Compound	Symmetry	System	Method	Result
hexagonal Ru6WV	No. 187	neutral vacancy on the Ru sublattice (site 1 of 2), supercell size: 24 atoms	HSEsol	DOS within ~0.4 eV of EF 0.751 states/eV per atom
orthorhombic Hf2N	No. 58	neutral N self-interstitial, supercell size: 24 atoms	r2SCAN	DOS within ~0.4 eV of EF 0.385 states/eV per atom
Ta2Pt9Ni	P4/mmm	neutral Pt vacancy (site 4 of 4), 24-atom cell	r2SCAN	DOS within ~0.4 eV of EF 0.446 states/eV per atom; spin polarisation near the Fermi level -31.04 %; M_tot per cell 3.117 μ_B; largest local magnetic moment (spin contribution) 1.208 μ_B
hexagonal Al6Pd4Ca	No. 187	Pt replacing Pd (9-fold site), sublattice concentration 1/12	WC	DOS within ~0.4 eV of EF 0.349 states/eV per atom
trigonal NbBaP2O8	No. 164	Si replacing P, 16.7% Si doping	r²SCAN+rVV10	DOS within ~0.4 eV of EF 0.337 states/eV per atom
tetragonal HfCo2Si2	No. 139	Na replacing Hf, sublattice concentration 1/5	r2SCAN	DOS within ~0.4 eV of EF 0.440 states/eV per atom
hexagonal Ag3Pt	No. 187	Mg replacing Ag (next to 12 Ag), 16.7% Mg doping	PBEsol	DOS within ~0.4 eV of EF 0.361 states/eV per atom
B11 AgTi	No. 129	Co replacing Ag, sublattice concentration 1/16	mBEEF	DOS within ~0.4 eV of EF 0.550 states/eV per atom